| formula | case | method | remark | result |
|---|---|---|---|---|
| hydrogenated amorphous silicon carbonitride (SiCN:H) with 39% H (modelled as Si36N22C28H54) | reaction Si-CH3 + H2S → Si-SH + CH4 of one molecule with one Si-CH3 bond, at one 1.87 Å bond picked for a low transition state, with the attacked Si bonded to 1 N and 3 C, and the leaving C to 3 H and 1 Si at angles of 111°, 111° and 112° to the bond, at the transition state | r²SCAN+rVV10 | the glass is a bond-switching model; the highest of 2 saddles; a higher saddle may lie on the way | Bader charge of the attacked Si 2.81 e; Bader charge of the leaving C -0.50 e; Bader charge of the molecule's S -0.53 e; Bader charge of the transferred H 0.24 e |
| porous organosilicate glass (SiCOH) with two methyl groups to three Si (modelled as Si27C18O45H54) | reaction Si-O + H2O → Si-OH + H-O of one molecule with one Si-O bond, at one 1.63 Å bond picked as typical, with the attacked Si bonded to 3 O and 1 C, and the leaving O to 2 Si at an angle of 133° to the bond, at the transition state | r²SCAN+rVV10 | the glass is a bond-switching model | Bader charge of the attacked Si 3.13 e; Bader charge of the leaving O -1.55 e; Bader charge of the molecule's O -1.35 e; Bader charge of the transferred H 0.64 e |
| hydrogenated amorphous silicon carbide (SiC:H) with 42% H (modelled as Si40C44H60) | reaction Si-CH3 + H2 → Si-H + CH4 of one molecule with one Si-CH3 bond, at one 1.89 Å bond picked for a low transition state, with the attacked Si bonded to 3 C and 1 Si, and the leaving C to 3 H and 1 Si at angles of 107°, 107° and 119° to the bond, in the product | r²SCAN+rVV10 | the glass is a bond-switching model | Bader charge of the attacked Si 1.96 e; Bader charge of the molecule's attacking H -0.66 e |
| normal-density SiO₂ continuous random network generated by bond switching | reaction Si-O + NH3 → Si-NH2 + H-O of one molecule with one Si-O bond, at one 1.64 Å bond picked for a low product, with the attacked Si bonded to 4 O, and the leaving O to 2 Si at an angle of 143° to the bond, in the product | r²SCAN+rVV10 | the glass is a bond-switching model | Bader charge of the attacked Si 3.22 e; Bader charge of the leaving O -1.51 e; Bader charge of the molecule's N -1.67 e; Bader charge of the transferred H 0.67 e |